formula & case & theory & remark & smallest pseudocubic lattice constant [Å] & median of the three pseudocubic lattice parameters [Å] & largest pseudocubic lattice parameter [Å] \\
\hline
monoclinic (P21/c) HfO2 with Tb on 6.25% of the cation sites and compensating vacancies on 1.56% of the O sites & stress-free, one quasi-random Hf30Tb2O63 cell & r²SCAN & not checked against measurements & 5.153 & 5.192 & 5.324 \\
non-polar orthorhombic Hf0.5Zr0.5O2 (space group Pbcn) doped with 6.25 cat.% Sn & epitaxially strained to the (001) plane of the polar phase at -2% biaxial strain, in its own lowest-energy orientation, single Hf15Zr15Sn2O64 SQS & LDA & not checked against measurements & 4.896 & 5.097 & 5.625 \\
cation-anion co-doped m-ZrO2 (P21/c), V on 6.25% of cation sites, N on 3.12% of anion sites & zero pressure, one Zr30V2O62N2 SQS & r²SCAN+rVV10 & not checked against measurements & 5.127 & 5.197 & 5.298 \\
centrosymmetric orthorhombic (Pbcn) HfO2 with Y dopants on 3.12% and P dopants on 3.12% of the metal sites & zero pressure, one Hf30YPO64 SQS & r²SCAN & not checked against measurements & 4.906 & 5.195 & 5.762 \\
tetragonal (P42/nmc) ZrO2 with Si on 3.12% of the cation sites and Ce on 3.12% of the cation sites & stress-free, one quasi-random Zr30SiCeO64 cell & r²SCAN & not checked against measurements & 5.095 & 5.097 & 5.229 \\
tetragonal (P42/nmc) HfO2 with Ca on 6.25% of the cation sites and Nb on 12.5% of the cation sites & stress-free, one quasi-random Hf26Nb4Ca2O64 cell & PBEsol & not checked against measurements; the tetragonal cell is distorted, and is tetragonal only on average & 5.055 & 5.067 & 5.262 \\
tetragonal (P42/nmc) HfO2 with C on 3.12% of the anion sites and compensating vacancies on 3.12% of the O sites & stress-free, Hf32C2O60 cell & r²SCAN+rVV10 & not checked against measurements; the tetragonal cell is distorted, and is tetragonal only on average & 5.066 & 5.080 & 5.140 \\
Sc/W co-substituted ZrO2 (monoclinic, P21/c) with cation fractions of 12.5% and 6.25%, respectively & zero pressure, one Zr26Sc4W2O64 SQS & r²SCAN & not checked against measurements & 5.129 & 5.203 & 5.307 \\
t-phase ZrO2 (space group P42/nmc) with 6.25 cation% Ba and 12.5 cation% Ta & zero pressure, one Zr26Ta4Ba2O64 SQS & PBEsol & not checked against measurements; the tetragonal cell is distorted, and is tetragonal only on average & 5.141 & 5.172 & 5.176 \\
antipolar orthorhombic (Pbca) ZrO2 with Mg on 6.25% of the cation sites and compensating vacancies on 3.12% of the O sites & clamped to the polar phase's (001) plane at -2% biaxial strain, in its own lowest orientation, one quasi-random Zr30Mg2O62 cell & r²SCAN+rVV10 & not checked against measurements & 4.966 & 5.134 & 5.240 \\
antipolar orthorhombic (Pbca) HfO2 doped with 6.25 cat.% La, charge-compensated by oxygen vacancies on 1.56% of the O sites & epitaxially strained to the (001) plane of the polar phase at 0% biaxial strain, in its own lowest-energy orientation, single Hf30La2O63 SQS & r²SCAN & not checked against measurements & 5.057 & 5.095 & 5.281 \\
antipolar orthorhombic (Pbca) ZrO2 doped with 6.25 cat.% Ca, charge-compensated by oxygen vacancies on 3.12% of the O sites & epitaxially strained to the (111) plane of the polar phase at 0% biaxial strain, in its own lowest-energy orientation, single Zr30Ca2O62 SQS & PBEsol & not checked against measurements & 5.038 & 5.117 & 5.248 \\
N-doped m-Hf0.5Zr0.5O2 (P21/c), 3.12% of anion sites substituted, with 1.56% compensating O vacancies & epitaxially strained to the (111) plane of the polar phase at 0% biaxial strain, in its own lowest-energy orientation, single Hf16Zr16O61N2 SQS & r²SCAN & not checked against measurements; the monoclinic phase is strongly distorted & 5.093 & 5.191 & 5.412 \\
antipolar o-Hf0.25Zr0.75O2 (Pbca) with Si substituted at 3.12% of the cation sites & zero pressure, one Zr24Hf7SiO64 SQS & LDA & not checked against measurements & 4.967 & 5.021 & 5.186 \\
monoclinic (P21/c) ZrO2 with Y on 3.12% of the cation sites, Gd on 3.12% of the cation sites and compensating vacancies on 1.56% of the O sites & stress-free, one quasi-random Zr30YGdO63 cell & r²SCAN & not checked against measurements & 5.190 & 5.231 & 5.356 \\
tetragonal (P42/nmc) Hf0.5Zr0.5O2 with Li on 6.25% of the cation sites and compensating vacancies on 4.69% of the O sites & stress-free, one quasi-random Hf15Zr15Li2O61 cell & r²SCAN+rVV10 & not checked against measurements; the tetragonal cell is distorted, and is tetragonal only on average; nearer to cubic than to tetragonal & 5.090 & 5.098 & 5.122 \\